gas-phase reaction HfCp2Cl2 + SiH(OSiH3)3 → HfHCpCl2 + Si(OSiH3)3(cyclo[CHCHCHCHCH]), second reactant: a molecular model of a hydride; surface modeled: silica
functional: ωB97X-D3(BJ)
reaction entropy at 298 K and 1 bar: 20.5 J/(mol K)
zero-point contribution to the reaction enthalpy: -9.1 kJ/mol